First-principles data

Compound; Space group; Method; Bulk modulus [GPa]
Ag5(HF2)2F8; C2/m; r2SCAN meta-GGA; 47
TaNiP; P-62m; r2SCAN meta-GGA; 235